First-principles data

According to DFT-PBEsol, rutile-structured TiO2 with 1 bismuth substituted for titanium and 1 interstitially incorporated hydrogen per 16 formula units (lowest-energy configuration in the search, zero-stress geometry, symmetry P1, a ≤ b along the parent rutile axes) (remark: the same calculation in r2SCAN+rVV10 missed its lab check; the rutile cell can't hold a distortion that may lower it; functionals disagree on how polar it is; the cell is polar, so this may be a frozen ferroelectric's response; undoped rutile TiO2 comes out much too soft) has a soft TO mode frequency for E ∥ a of 34 cm⁻¹, a soft-mode frequency (E ∥ b) of 34 cm⁻¹, a soft TO mode frequency for E ∥ c of 34 cm⁻¹, a soft-mode fraction of the ionic dielectric constant along a of 0.16, a soft-mode share of the b-axis lattice permittivity of 0.31 and a fraction of the c-axis ionic permittivity due to the soft mode of 0.15.
According to r²SCAN+rVV10, a (101) superlattice of rutile TiO2 and GeO2 (1 and 3 cation planes in turn, stress-free, space group P21/c, the ideal rutile cell's axes) (remark: this method missed its lab check; undoped rutile TiO2 comes out much too soft) has a soft TO mode frequency for E ∥ a of 77 cm⁻¹, a soft-mode frequency (E ∥ b) of 79 cm⁻¹, a soft TO mode frequency for E ∥ c of 77 cm⁻¹, a soft-mode fraction of the ionic dielectric constant along a of 0.69, a soft-mode share of the b-axis lattice permittivity of 0.76 and a fraction of the c-axis ionic permittivity due to the soft mode of 0.44.
At the DFT-PBEsol level, a perovskite BaZrO3 supercell of 8 formula units with 1 Ba replaced by La and another 1 by Li (most stable of the arrangements considered, mechanically free, symmetry Pm, pseudocubic a, b, c from shortest to longest) (remark: the same calculation in r2SCAN+rVV10 missed its lab check; the cell is polar, so this may be a frozen ferroelectric's response) shows a soft TO mode frequency for E ∥ a of 37 cm⁻¹, a soft-mode frequency (E ∥ b) of 37 cm⁻¹, a soft TO mode frequency for E ∥ c of 37 cm⁻¹, a soft-mode fraction of the ionic dielectric constant along a of 0.47, a soft-mode share of the b-axis lattice permittivity of 0.12 and a fraction of the c-axis ionic permittivity due to the soft mode of 0.57.
According to DFT (LDA), perovskite BaZrO3 doped with Bi and K on the Ba site (1 and 1 per 8 formula units, respectively) (most stable of the arrangements considered, mechanically free, symmetry Pm, pseudocubic a, b, c from shortest to longest) (remark: the same calculation in r2SCAN+rVV10 missed its lab check; the cell is polar, so this may be a frozen ferroelectric's response) has a soft TO mode frequency for E ∥ a of 129 cm⁻¹, a soft-mode frequency (E ∥ b) of 128 cm⁻¹, a soft TO mode frequency for E ∥ c of 134 cm⁻¹, a soft-mode fraction of the ionic dielectric constant along a of 0.13, a soft-mode share of the b-axis lattice permittivity of 0.12 and a fraction of the c-axis ionic permittivity due to the soft mode of 0.10.